Calculated properties

r2SCAN+rVV10 predicts that a T-phase (P42/nmc) Hf0.5Zr0.5O2 (100) film with 8 layers of metal ions and vacuum on both sides (indexing cell: 3.6 × 3.6 × 5.2 Å, cation order: alternating Hf/Zr planes, adsorbates: none) (remark: not checked against measurements; it may have no barrier to the lower form; only metastable) has a surface energy per unit area (mean of both faces) of 1.9 J m-2, an energy measured from that of the bulk P21/c monoclinic structure of 644.7 meV per cation and a relative energy (vs. this slab's lowest-energy structure found) of 86 meV per cation.
r2SCAN on HSE06 geometries gives Ta_Al in sapphire (Al2O3) (charge -3, spin 1/2, about C1 symmetry, nucleus: Ta with 6 O at 2.10 to 2.24 Å, part of the defect and with the most spin) (remark: this charge is never the stable one) a ∫(ρ↑ − ρ↓) dV over the atom's Voronoi cell of 0.650 electrons.
HSE06 on r2SCAN geometries predicts that a Zn atom (neighbours O at 1.94, 1.95 and 2.04 Å; H at 1.71 Å; nearest metal Ga at 2.76 Å; 1.71 Å from the defect) at an O vacancy holding one H (charge 0; as H on metal; the missing O was bonded to 1 In and 2 Zn; nearest metals Zn at 1.8 Å, Zn at 1.9 Å, In at 2.5 Å, Zn at 2.8 Å and In at 3.0 Å) in amorphous InGaZnO_x (In/Ga/Zn molar ratio 1/1/4) (remark: not checked against measurements; a learned potential made the glass; the isotropic part lacks core polarization; this form is never the stable one in HSE06) has a contact hyperfine coupling to the Zn-67 nucleus of 15.7 MHz, a principal ⁶⁷Zn hyperfine coupling constant of smallest magnitude of 13.4 MHz, a zinc-67 principal hyperfine parameter A of intermediate magnitude of 15.0 MHz and a principal ⁶⁷Zn HFCC (largest in magnitude) of 18.6 MHz.
hybrid DFT (HSE06) gives a Tc dopant on a Zn site in zincite (zinc oxide) (charge +2, spin 1/2, about Cs symmetry, nucleus: O with 1 Tc at 1.84 Å and 3 Zn at 2.08 to 2.19 Å, 1.84 Å from the atom with the most spin) (remark: the ground state is unsure) a ¹⁷O HFC principal value A_ii (lowest in magnitude) of 9.01 MHz, an intermediate-magnitude principal value of the ¹⁷O hyperfine tensor of 11.4 MHz, an oxygen-17 hyperfine interaction tensor eigenvalue farthest from zero of -35.9 MHz and a core spin-polarisation contribution to A_iso(¹⁷O) of 10.3 MHz.